| compound | symmetry | system | theory | remark | result |
|---|---|---|---|---|---|
| amorphous indium gallium zinc oxide with an atomic ratio of In:Ga:Zn = 1:3:6 | - | Zn atom (bonded to 4 O; 3.54 Å from the defect) at an O vacancy (charge 0; the missing O was bonded to 4 Zn; nearest metals Zn at 1.6 Å, Zn at 1.8 Å, Zn at 1.9 Å, Zn at 2.6 Å and Ga at 3.5 Å) | HSE06 on r2SCAN geometries | such values missed their lab check; a learned potential made the glass | ⁶⁷Zn quadrupole coupling constant (C_Q) 19.5 MHz |
| IrSi | Pnma | free-standing 1.25 nm thick (101) film, 18 atomic layers, both faces Ir-terminated and cut 0.21 Å above the next Si layer, 300 K, current along [010] | PBEsol on rescaled r2SCAN geometries | not checked against measurements; functionals differ widely on its moments | ballistic Landauer conductance per width 10.1 G₀/nm; ballistic electrical conductance divided by cross-section area 0.631 ×10¹⁵ S/m²; area-normalized ballistic conductance relative to bulk 0.910; σ/σ_bulk (same constant τ) 0.711 |
| unpassivated Nb(110) surface | - | reaction N2H4 → NHNH2* + H* (dissociative adsorption), in-plane supercell area 1.23 nm² | transition-state theory on RPBE//r2SCAN+rVV10 | r2SCAN+rVV10 missed its lab check on barriers | log10 of the rate constant in s⁻¹ from the adsorbed state at 100 °C 7.2; log10 of the rate constant in s⁻¹ from the adsorbed state at 200 °C 8.3; log10 of the rate constant in s⁻¹ from the adsorbed state at 300 °C 9.0; log10 of the rate constant in s⁻¹ from the adsorbed state at 400 °C 9.6 |
| amorphous Ga-Zn mixed oxide with a molar Ga-to-Zn ratio of 1:5 | - | O atom (bonded to 1 Ga and 3 Zn; 3.21 Å from the defect) at an O vacancy with one H 2.6 Å away (charge -1; as H on metal; the missing O was bonded to 1 Ga and 2 Zn; the metals nearest to the vacant site are Zn at 1.4 Å, Zn at 1.5 Å, Zn at 1.8 Å, Ga at 2.5 Å and Zn at 2.9 Å) | DFT-r2SCAN | such values missed their lab check; a learned potential made the glass; it may ionize in a larger cell; metals trap two of the electrons, and in HSE06 such forms are almost never as stable as charge +1 | ¹⁷O quadrupolar coupling constant C_Q -4.11 MHz; ηQ 0.60 |
| Ag at the coincidence interface of Mo(110) with N-terminated WC-type TaN(0001) | - | one solute atom per 1.05 nm², matched at 15:14 surface cells, rotated by 0.4°, TaN strained by 1.4% and -0.7% | DFT-r2SCAN | this method missed its lab check; an idealized interface, with no sites tried inside the TaN; the fracture surfaces are metastable | Rice-Wang ΔW_sep per solute, solute retained on the cleaved Mo surface (< 0 embrittling) -1.85 eV; areal change in interface separation energy caused by the solute, solute left on the Mo surface -0.28 J m-2 |
| dissociation of adsorbed cyclo[C(CH₃)(SiI₂)CHCHCHCH] into adsorbed cyclo[C(CH₃)(SiI)CHCHCHCH] and adsorbed I on the Si-terminated (210) surface of HfSi (cell axes ordered b < c < a) | - | - | rev-vdW-DF2 | this method missed its lab check | Ea from the adsorbed reactant 0.10 eV |
| BN | F4̄3m, No. 216 | vanadium atom occupying a B lattice site, charge 0, spin 1, about Td symmetry, nucleus: B with 4 N at 1.55 to 1.57 Å, 4.44 Å from the atom with the most spin, mean of 12 alike | PBEsol on HSE06 geometries | - | a_iso(¹¹B) 0.20 MHz; A_dip(¹¹B) (A∥ = A_iso + 2A_dip) 0.27 MHz; e²qQ/h for ¹¹B -0.10 MHz; Voronoi atomic spin population ρ 0.000 electrons |
| Si(100)-(2×1), with one H on each dimer atom | - | etch step Br2(g) → Br (on a further Si and a further Si) + Br (on a further Si), with the surface's Si-Si parted (the first reaction of Br2 near the Si-Si back bond of (*Si)2SiBr2; once the site has reacted with 1 HBr), 1.18 nm² cell | r2SCAN+rVV10 | - | scissile Br–Br bond length in the transition-state geometry 2.55 Å |
| a 4-atom Ni cluster on θ-TaN(0001), with a full layer of NH in the places of the next N | - | unreacted with the surface | DFT-PBEsol | the same calculation in r2SCAN+rVV10 missed its lab check; rests on an intact structure that is metastable against reacting with the surface; the flat form may be barely stable, or a saddle; an idealized termination | energy of the heaped or upright form relative to the flat-lying form 0.00 eV |
| a free-standing (111) film of 6 cation layers cut from brookite (Pbca) TiO2 | - | indexed on a 9.2 × 5.4 × 5.1 Å cell, bare | LDA on r2SCAN+rVV10 geometries | not checked against measurements | γ_surf (mean of both faces) 1.11 J m-2; size of the vacuum-level shift from one face to the other 0.01 eV |
| reaction NH₂(a) + O(a) → NH(a) + OH(a) on Sc/Si-terminated (010) ScSi (axis setting c < a < b) | - | - | harmonic transition-state theory on RPBE//rev-vdW-DF2 | - | log10 k_fwd (s⁻¹ per site, unit coverages) at 200 °C 1.0; log10 k_fwd (s⁻¹ per site, unit coverages) at 300 °C 3.1; log10 k_fwd (s⁻¹ per site, unit coverages) at 400 °C 4.5; log10 of the reverse rate constant in s⁻¹ at 300 °C, per site at unit coverages 10.1 |
| gaseous TeH(NEt2) | - | name: (diethylamido)hydridotellurium | binary-encounter-Bethe (BEB) theory on Hartree-Fock orbitals with an ωB97M-V threshold | not checked against measurements | electron-impact total ionization cross section (TICS) at 70 eV 18.2 Å²; electron-impact total ionization cross section (TICS) at 100 eV 17.4 Å²; electron-impact total ionization cross section (TICS) at 200 eV 13.5 Å²; electron-impact total ionization cross section (TICS) at 500 eV 7.75 Å²; electron-impact total ionization cross section (TICS) at 1000 eV 4.66 Å² |
| α-Al₂O₃(0001) bearing 15.3 bridging OH per nm² (hydroxylated) | - | reaction O-H* + (O)2Ti(OiPr)2* → (O)3Ti(OiPr)* + iPrOH (later ligand exchange; following O-H* + Ti(OiPr)4 → O-Ti(OiPr)3* + iPrOH and then O-H* + O-Ti(OiPr)3* → (O)2Ti(OiPr)2* + iPrOH; the grafted Ti is bonded to two O and one OH of the surface), A_cell = 1.37 nm² | rev-vdW-DF2//r2SCAN+rVV10 | not checked against measurements | energy of reaction including desorption of the gaseous product 0.66 eV; reaction energy excluding product desorption 0.20 eV; desorption energy E_des of the gaseous product 0.46 eV |
| amorphous In-Zn mixed oxide with a molar In-to-Zn ratio of 1:1 | - | O atom (bonded to 3 In and 1 Zn at 1.98 to 2.45 Å), undefected host, quenched structure no. 5 | r2SCAN with semicore states | such values missed their lab check; a learned potential made the glass; the sign means little, as η is near 1 | ¹⁷O quadrupolar coupling constant C_Q -2.14 MHz |
| monoclinic HfO₂ | - | Ba_Hf defect, at the chemical-potential limit giving the lowest formation energy, Δμ(Ba) = -5.74 eV, Δμ(Hf) = -9.21 eV (elemental references) | r2SCAN with HSE06 band edges | not converged with the cell's size; not checked against measurements | E_f(q = +2, EF = E_VBM) 4.56 eV |
| NV₂ | P3̄1m, No. 162 | Cr dissolved, element-rich limits at μi = μi(pure element) or where a vacancy formation energy reaches zero, other compounds neglected | optB86b-vdW on r2SCAN geometries | the same calculation in r2SCAN missed its lab check | equilibrium Ea for V-vacancy-assisted diffusion from the ground-state site, V-rich 5.36 eV; activation energy for V-vacancy-mediated diffusion at equilibrium under N-rich conditions, referenced to the most stable site 3.72 eV |
| PCH3 adsorbed on Al/Cu-terminated θ-CuAl2(101) | - | - | rev-vdW-DF2 | - | smallest bond length between P of the adsorbate and Cu of the surface 2.30 Å; smallest bond length between P of the adsorbate and Al of the surface 2.32 Å; carbon–hydrogen bond length in the adsorbate 1.10 Å; carbon–phosphorus bond length in the adsorbate 1.86 Å |
| O interstitial in amorphous In-Ga-Zn-O (In:Ga:Zn = 2:1:1) | - | site whose q = 0 relaxed structure is a peroxide, In–O distances 2.25 and 2.34 Å to one O and 2.23, 2.29 and 2.30 Å to its partner | DFT-r2SCAN | a learned potential made the glass; not checked against measurements, and a related check on crystals missed; a single hole may be bound too weakly; one site in one model; includes a lasting rearrangement of the glass | acceptor level (1−/0) below Ec 0.34 eV; double acceptor level (2−/1−) below Ec 0.96 eV; acceptor level (1−/0) above Ev 0.70 eV; double acceptor level (2−/1−) above Ev 0.09 eV |
| reaction Mo(CH2CHCH2)Cp(CO)2* → MoCp(CO)2* + CH2CHCH2* on Mo(321) precovered with 1.8 (Cp) per nm² | - | slab cell with a surface area of 1.67 nm² | rev-vdW-DF2 | this method missed its lab check on clean surfaces' barriers; an adsorbate's ring lies on the surface, and has nearly left its metal; it may split as it lands; the barrier may be far too high, as the path may not begin at the reactant's lowest pose; DFT didn't follow the whole path | Ea from the adsorbed reactant 0.85 eV |
| added oxygen atom in amorphous Pd₈₀Si₂₀ | - | mean across supercells, quantum tunneling not included | PBEsol + harmonic transition-state theory on rescaled r2SCAN geometries and vibrations | not checked against measurements; for H in metallic glasses such barriers are mostly above the measured ones; a learned potential made the glass; may be off by several orders of magnitude | log10 diff. coeff. (m²/s) at 25 °C -27.5; log10 diff. coeff. (m²/s) at 100 °C -23.4; log10 diff. coeff. (m²/s) at 400 °C -16.0 |
| a Si vacancy with added H near the interface of Si3N4 on Si(001) | - | 3.8 Å into the Si from interface 1 | DFT-HSE06 | one site in one model; the passivant doesn't stay bonded at the defect; its rebonding leaves an atom further out short of a bond | net spin moment of the cell at charge +2 1 μ_B; closest-neighbor bond length of the H atom, to Si, charge state +2 1.501 Å; IAO atomic charge of H for the defect in charge state +2 -0.15 e; largest Hirshfeld-projected spin on any one atom, an Si atom, charge state +2 0.46 μ_B |
| CH₂OH(ads) → CH₂(ads) + OH(ads) on NiAl(100) with Al termination | - | - | harmonic transition-state theory on rev-vdW-DF2 | this method missed its lab check on barriers | log10 of the forward rate constant in s⁻¹ at 200 °C 8.9; log10 of the forward rate constant in s⁻¹ at 300 °C 9.7; log10 of the forward rate constant in s⁻¹ at 400 °C 10.3; log10 of the reverse rate constant in s⁻¹ at 300 °C, per site at unit coverages -7.0 |
| the aqueous cleavage of the Si-H bond of Si(CH3)3-H (a cluster model of hydrogen-rich SiC or SiCO) by OH⁻ | - | 3 further explicit waters, etchant at 1 mol/L, associative path | ωB97M-V/SMD//B3LYP-D4 | this method missed its lab check; in ωB97M-V/SMD it lies below a neighboring minimum, so is no barrier from that side | G_rel of the 3rd TS (H transfer, T = 25 °C, zero at separated reactants) 30.8 kJ/mol |
| single Pd-for-Ti substitution 1.3 Å under the Al-terminated (110) face of γ-phase TiAl | - | indexed on the four-atom unit cell | BEEF-vdW on rescaled rev-vdW-DF2 geometries | the same calculation in rev-vdW-DF2 missed its lab check on pure metals | Pd_Ti defect formation energy with chemical potentials from solid Pd and solid Ti -0.54 eV; impurity segregation energy, E(this site) − E(same site type 4.2 Å deep) -0.21 eV |
| amorphous In-Ga oxide (In:Ga = 1:2) | - | Ga atom (bonded to 5 O at 1.90 to 1.97 Å), defect-free, quenched sample 8 | r2SCAN with semicore states | such values missed their lab check; a learned potential made the glass | ⁷¹Ga quadrupolar coupling constant C_Q 16.0 MHz |
| gaseous As(CF3)3 | - | name: tris(trifluoromethyl)arsine | G0W0@ωB97X-D3(BJ)//ωB97X-D3(BJ) | - | binding energy of occupied level 1, counted from the highest, with levels of like energy grouped 11.5 eV; binding energy of occupied level 2, counted from the highest, with levels of like energy grouped 13.0 eV; binding energy of occupied level 3, counted from the highest, with levels of like energy grouped 15.8 eV; binding energy of occupied level 4, counted from the highest, with levels of like energy grouped 16.2 eV; binding energy of occupied level 5, counted from the highest, with levels of like energy grouped 16.6 eV; binding energy of occupied level 6, counted from the highest, with levels of like energy grouped 17.4 eV |
| amorphous indium gallium zinc oxide with an atomic ratio of In:Ga:Zn = 10:1:1 | - | O atom (neighbours In at 2.05 Å (which has 5 O), In at 2.09 Å (6 O), In at 2.10 Å (4 O); 2.18 Å from the defect) at an O vacancy (charge +2; the missing O was bonded to 4 In; nearest metals In at 2.2 Å, In at 2.4 Å, In at 2.7 Å, In at 2.8 Å and In at 3.5 Å), 1 eV broadening, energies calibrated against the measured ZnO peak | r2SCAN with a full core hole | such values missed their lab check; a learned potential made the glass | leading-edge position of the O K-edge XAS at σ_abs = 0.25 Mb 530.81 eV; O K-edge XAS centroid (528–548 eV) 538.74 eV; photon energy of the 1st of 5 absorption maxima at the oxygen K edge 531.9 eV; O K-edge absorption peak energy (2nd of 5 peaks) 536.5 eV; energy of the 3rd of 5 peaks in the O K-edge XAS spectrum 538.8 eV; position of the 4th of 5 absorption peaks at the O K edge 543.6 eV |
| the transition state of the gas-phase ligand exchange WO2Cl2 + SiF4 → WO2ClF + SiClF3 | - | singlet path | ωB97X-D3(BJ) | - | imaginary frequency ν‡ (absolute value) 61 cm⁻¹; Hirshfeld charge of the first reactant fragment 0.14 e |
| monoclinic ZrO2 | P21/c | Hf on Zr's site next to La on Zr's site, charge 0, spin 1/2, about C1 symmetry, nucleus: O with 1 O at 2.11 Å, 3 Zr at 2.21 to 2.25 Å and 1 Hf at 2.50 Å, 2.11 Å from the atom with the most spin | r2SCAN on HSE06 geometries | a lower, rearranged state exists; in a test radical the isotropic part was over 25% off the all-electron value | isotropic ¹⁷O HFCC -94.0 MHz; A_dip(¹⁷O) (A∥ = A_iso + 2A_dip) -72.0 MHz |
| Rh(CH₃)(CO)₂* → Rh(CO)₂* + CH₃* on Rh(100) | - | - | rev-vdW-DF2 | - | Rh-C bond length in the transition state (breaking bond) 2.76 Å; ν‡ (magnitude of the imaginary frequency, fixed slab) 95 cm⁻¹; net adsorbate charge at the transition state from Bader analysis -0.45 e; zero-point energy contribution to the forward activation barrier -0.02 eV |
| fluorinated bixbyite In2O3(111), with 10.1 F per nm² | - | recoil ejection of InF from the surface, In at z_top − 1.32 Å (z_top = highest atom), InF kicked as one unit along the outward normal with its shared ligands, bonded to the surface via 2 In-O, 3 In-F and 1 F-In, A = 1.78 nm², T = 0 K, 11.77 eV recoil, single trajectory, fragment = kicked atoms + ligands that went with them − any that came off | r2SCAN molecular dynamics | - | F_restore on the departing fragment, t = 120.39 fs 3.44 eV/Å; F_restore on the departing fragment, t = 155.01 fs 1.44 eV/Å; F_restore on the departing fragment, t = 189.98 fs -0.17 eV/Å |
| aqueous half-reaction [WOF5(OH)]²⁻ + H⁺ + e⁻ ⇌ [WOF5]²⁻ + H2O | - | - | ωB97M-V/C-PCM//B3LYP-D4 with no outer waters | the same calculation in ωB97M-V/SMD missed its lab check | standard reduction potential vs. SHE 0.45 V |